| crystal | case | method | remark | result |
|---|---|---|---|---|
| porous organosilicate glass (SiCOH) with two methyl groups to three Si (modelled as Si27C18O45H54) | reaction Si-CH3 + NH3 → Si-NH2 + CH4 of one molecule with one Si-CH3 bond, at one 1.84 Å bond picked for a low transition state and for a low product, with the attacked Si bonded to 3 O and 1 C, and the leaving C to 3 H and 1 Si at angles of 111°, 111° and 111° to the bond | r²SCAN+rVV10 | this method missed its lab check on reaction energies; the glass is a bond-switching model | free energy of reaction (each gas at 1 bar, with the by-product removed to the gas, 25 °C) -0.75 eV; free energy of reaction (each gas at 1 bar, with the by-product removed to the gas, 400 °C) -0.71 eV; free energy of reaction (each gas at 1 bar, with the by-product removed to the gas, 900 °C) -0.64 eV |
| hydrogenated a-SiCN containing 39 atom % H (Si36N22C28H54 supercell) | reaction Si-CH3 + H2O → Si-OH + CH4 of one molecule with one Si-CH3 bond, one representative site, d(Si–C) = 1.86 Å, attacked Si bound to 2 N + 2 C, leaving C to 3 H + 1 Si, ∠Si–C–X = 110°, 110°, 113° | r²SCAN+rVV10 | this method missed its lab check on reaction energies; the glass is a bond-switching model | free energy of reaction (each gas at 1 bar, with the by-product removed to the gas, 25 °C) -1.15 eV; free energy of reaction (each gas at 1 bar, with the by-product removed to the gas, 400 °C) -1.10 eV; free energy of reaction (each gas at 1 bar, with the by-product removed to the gas, 900 °C) -1.01 eV |
| BPSG oxide with atomic ratios B/Si = 3/14 and P/Si = 2/14 (simulation cell Si28B6P4O75) | reaction P-O + H2O → P-OH + H-O of one molecule with one P-O bond, one scissile bond (1.57 Å, chosen for a low TS), attacked P center bound to 4 O, leaving-group O to 1 P and 1 Si at 128° to the scissile bond | r²SCAN+rVV10 | this method missed its lab check on reaction energies; the glass is a bond-switching model | free energy of reaction (each gas at 1 bar, 25 °C) 0.23 eV; free energy of reaction (each gas at 1 bar, 400 °C) 0.84 eV; free energy of reaction (each gas at 1 bar, 900 °C) 1.61 eV |
| hydrogenated amorphous silicon nitride (SiN:H) with 20% H (modelled as Si44N62H26) | reaction Si-H + H2 → Si-H + H2 of one molecule with one Si-H bond, at one 1.47 Å bond picked for a low product, with the attacked Si bonded to 1 H and 3 N, and the leaving H to 1 Si | r²SCAN+rVV10 | this method missed its lab check on reaction energies; the glass is a bond-switching model; an exchange, so it measures only a rearrangement of the glass | free energy of reaction (each gas at 1 bar, with the by-product removed to the gas, 25 °C) 0.00 eV; free energy of reaction (each gas at 1 bar, with the by-product removed to the gas, 400 °C) 0.00 eV; free energy of reaction (each gas at 1 bar, with the by-product removed to the gas, 900 °C) 0.00 eV |